Calculated properties

| Compound | Symmetry | System | Method | Result |
|---|---|---|---|---|
| Al4CO4 | Cmc21 | - | LAK | electron effective mass m* 0.40 mₑ |
| orthorhombic CaVO3 | Pnma | at 4 GPa | MACE-MPA-0 (machine-learned potential) | average volume per atom 11.1 Å³/atom |